Computed values

Compound & System & Functional & Remark & Total electron-impact ionization cross section at 70 eV [Å²] & Total electron-impact ionization cross section at 100 eV [Å²] & Total electron-impact ionization cross section at 200 eV [Å²] & Total electron-impact ionization cross section at 500 eV [Å²] & Total electron-impact ionization cross section at 1000 eV [Å²] \\
\hline
gaseous ZnEtPh & name: ethyl(phenyl)zinc & binary-encounter-Bethe (BEB) theory on G0W0 levels//ωB97X-D3(BJ) & not checked against measurements & 23.4 & 22.8 & 18.4 & 11.2 & 6.90 \\
gaseous Mg(OH)(acac) & name: (acetylacetonato)(hydroxo)magnesium & binary-encounter-Bethe (BEB) theory on G0W0 levels//ωB97X-D3(BJ) & not checked against measurements & 19.8 & 19.6 & 15.9 & 9.55 & 5.84 \\
gaseous AlCl2(hmds) & name: (bis(trimethylsilyl)amido)dichloroaluminium & binary-encounter-Bethe (BEB) theory on Hartree-Fock orbitals with an ωB97M-V threshold & not checked against measurements & 32.7 & 31.6 & 24.7 & 14.3 & 8.58 \\
gaseous PdH2 & name: palladium dihydride & binary-encounter-Bethe (BEB) theory on G0W0 levels//ωB97X-D3(BJ) & not checked against measurements; a species has a lower, rearranged form & 7.21 & 7.10 & 5.85 & 3.58 & 2.21 \\